Calculated properties

With r2SCAN+rVV10, we obtain for CaInSb in Cmcm a C44 of 25.2 GPa, a C55 of 23.5 GPa and a C66 of 26.4 GPa. With r2SCAN meta-GGA, we obtain for tetragonal intermetallic Mg4Ag in I4/mmm, #139 a calculated band gap of 0.00 eV. With HSE06 hybrid DFT, we obtain for CsMnBr2Cl in P4/mmm a calculated band gap of 4.42 eV. With r2SCAN meta-GGA, we obtain for RhPd6Ag in P4/mmm a Rh 4d PDOS at E_F (states/eV/Rh atom) of 1.37, a Pd 4d PDOS at E_F (states/eV/Pd atom) of 0.91 and an Ag 4d PDOS at E_F (states/eV/Ag atom) of 0.12. Calculations on Ag2Ga3Al3 in C2/m with r2SCAN meta-GGA yield a lightness in the CIE L*a*b* color space of 92, an a* coordinate in CIELAB color space of 1, a color parameter b* of -1 and a C*_ab of 1. With r2SCAN meta-GGA, we obtain for Ra2BiCmO6 in C2/m an effective mass of electrons normal to the (100) plane of 0.27 m_e, an electron effective mass along b of 0.30 m_e and a m_e*[001] of 0.30 m_e. With r2SCAN meta-GGA, we obtain for cubic iron hafnium antimonide Fe2HfSb in Fm-3m, #225 a number of electrons in occupied 3d states per Fe atom of 7.0, a DOS-weighted average of E − E_F over occupied Fe 3d states of -1.87 eV, a number of electrons in occupied 5d states per Hf atom of 3.4, a DOS-weighted average of E − E_F over occupied Hf 5d states of -2.87 eV, a number of electrons in occupied 5s states per Sb atom of 1.4 and a DOS-weighted average of E − E_F over occupied Sb 5s states of -11.34 eV. With r2SCAN+rVV10, we obtain for tetragonal EuBi3O4Cl3 in I4mm, #107 a magnitude of the Eu spin magnetic moment with spin-orbit coupling of 6.41 μB and a total spin mag. moment incl. SO coupling of 6.59 μB per formula unit. Calculations on monoclinic Ba4Ge2Bi5 in P2/m, #10 with r2SCAN+rVV10 yield a density of electronic states at ε_F of 0.43 per eV per atom. With r2SCAN+rVV10, we obtain for monoclinic barium lanthanum aluminum antimonide Ba2LaAl2Sb4 in C2/m, #12 a maximum ρλ over the transport axes of 85.4 ×10⁻¹⁶ Ω m². Calculations on tetragonal strontium rhodium palladium antimonide Sr2Rh4PdSb3 in P-4m2, #115 with r2SCAN meta-GGA yield an avg. Bader charge (Sr) of 1.41 e, an avg. Bader charge (Rh) of -0.66 e, an avg. Bader charge (Pd) of -0.37 e and an avg. Bader charge (Sb) of 0.07 e. With r2SCAN shifted to the HSE06 gap, we obtain for orthorhombic Gd2(CN2)NCl in Cmmm, #65 a threshold energy for direct absorption of 1 per micrometer of 3.60 eV, a calculated absorption onset energy minus bandgap of 0.75 eV, a threshold energy for direct absorption of 10 per micrometer of 4.26 eV, a linear absorption coefficient (direct transitions, 589 nm) of 0.00 per μm and an ideal PCE at 0.5 μm absorber thickness (direct transitions only) of 1.3 %.